Calculated properties

RPBE//rev-vdW-DF2 predicts that the reaction Rh(hfac)(CO)2(g) + 5/4 N2H4(g) → Rh(s) + CF3CHO(g) + 2 HCN(g) + 3 CO(g) + 1/4 N2(g) + 3 HF(g) (hfac: hexafluoroacetylacetonate) (remark: this method missed its lab check, putting depositions too far uphill) has a ΔEel for the reaction of 2.22 eV, a Gibbs free energy of reaction at 200 °C and 1 bar partial pressure of each gas of -3.63 eV, a Gibbs free energy of reaction at 300 °C and 1 bar partial pressure of each gas of -4.72 eV and a Gibbs free energy of reaction at 400 °C and 1 bar partial pressure of each gas of -5.81 eV. RPBE ΔSCF on r²SCAN+rVV10 geometries gives a surface N atom (bonded to 4 Ta, and to B of the adsorbate; 0.2 Å above the adsorbate-free surface's top heavy atom) beside reacted B2H6 (rearranged) on distorted form of the adsorbate-free c-TaN(100) surface (θ = 0.65 nm⁻²) (remark: its lab check passed, but had no case like this; the thin slab distorts; the surface is metastable, as it has a lower form; the slab is probably too thin, so it may be 0.4 eV off; other products may be lower) a N 1s core-level binding energy relative to EF (calibrated against one experimental peak) of 398.29 eV and a ΔEB(N 1s) relative to the substrate line of -0.16 eV. transition-state theory on r²SCAN+rVV10 gives the reaction benzotriazole → C6H4N3* + H* (by N-H scission) on bare Ru(0001) surface (1.01 nm² surface unit cell, gas-phase pressure of 10 Pa) (remark: this method missed its lab check on sticking probabilities; with estimated vibrations) a common logarithm of the net per-site reaction rate in s⁻¹ at 150 °C, competition from other reactions ignored of 4.4, a common logarithm of the net per-site reaction rate in s⁻¹ at 250 °C, competition from other reactions ignored of 4.3, a common logarithm of the net per-site reaction rate in s⁻¹ at 350 °C, competition from other reactions ignored of 4.3 and a common logarithm of the net per-site reaction rate in s⁻¹ at 450 °C, competition from other reactions ignored of 4.3. RPBE on r²SCAN geometries predicts that W_Al in copper dialuminide (I4/mcm) (rich limits from the elemental reference phases or the onset of spontaneous vacancy formation, neglecting secondary compound phases) (remark: not checked against measurements) has a solution energy of W under Cu-rich conditions, relative to bulk W of 1.15 eV and a solution energy of W under Al-rich conditions, relative to bulk W of 1.37 eV.